First-principles data

compound & system & method & remark & result \\
\hline
reaction Hf(N(CH3)2)(NH2)(Cp)* → Hf(NH2)(Cp)* + N(CH3)2* on Hf/N-terminated HfN(100) & - & r²SCAN+rVV10//rev-vdW-DF2 & the same calculation in rev-vdW-DF2 missed its lab check & activation barrier from the adsorbed reactant 1.07 eV \\
bixbyite yttrium sesquioxide & substitutional silicon on the yttrium site, charge 0, spin 1/2, on the Y site with 6 O at a mean 2.28 Å, about C1 symmetry, nucleus: O with 4 Y at 2.21 to 2.31 Å, 2.31 Å from the atom with the most spin & r²SCAN on HSE06 geometries & this charge is never the stable one; in a test radical the isotropic part was over 25% off the all-electron value & isotropic ¹⁷O hyperfine coupling a -12.0 MHz; axial ¹⁷O hyperfine coupling b (A∥ = a + 2b) -2.11 MHz \\